Calculated properties

| Compound | Space group | System | Functional | Magnetic moment per atom [Bohr magnetons per atom] |
|---|---|---|---|---|
| VSnSe4 | P2/m | sheet, 2 layers | PBE+D3(BJ) | 0.14 |
| Ni (nickel) | - | (110) slab, 7.3 Å thick | PBE | 0.68 |